Computed values

Q: What does r2SCAN+rVV10 give for Si2S5 (C2/c)?
A: The formation energy is -0.6 eV/atom.

Task: estimate the r2SCAN result for Ir₂Zn₃Sn₅ (P3).
Answer: formation energy -0.2 eV/atom

Q: What does r2SCAN+rVV10 give for CuAuO(SeO3) (P21/c)?
A: The formation energy is -0.6 eV/atom.

Task: estimate the r2SCAN result for Cs4Ag2VPS8 (P1).
Answer: formation energy -1.0 eV/atom